Computed values

crystal  space group  case  theory  calculated band gap E_g [eV]
Ag₂HfCl₆  P-31m, No. 162  2D form, 3 layers  HISS+SOC  4.8
InAlBSb₃(010) slab  Imm2, No. 44  4.2 Å film  HISS  1.2
AuAg4In  P3m1  -  HSEsol  0.0
CoPt₃Al₄  R3, No. 146  -  PBEsol+SOC  0.0
SrNi₂Ga₂(100) slab  I4/mmm, No. 139  12.4 Å film  HSE06  0.0
AgInSeTe  Cc  -  TASK  1.0
Hf₂S₃Te  Pm, No. 6  -  rVV10  0.0
K₂SCl₆(110) slab  C2/m, No. 12  11.1 Å film  PBEsol+D3  2.2
CdGeBr₄  C2/m, No. 12  -  GW (G0W0 from r2SCAN)  3.8
MgAg₂SiSSe₃  Cm, No. 8  -  HSE06  1.9
SrPtIn₄(110) slab  Cmcm, No. 63  8.8 Å film  HSE06  0.0
Mg₂C₃ (magnesium sesquicarbide)  Pnnm, No. 58  (100)-oriented surface, 10.5 Å film  HSE12s  1.9
MgInBr3  Pnma  (010) surface, 3.9 Å film  r2SCAN+rVV10  3.9
BeSnPBi  Cc, No. 9  -  HSE12  0.6
CdZnSi₂As₄  I-4, No. 82  -  HSEsol  1.8
FeSbSe  P2₁/c, No. 14  -  WC  0.6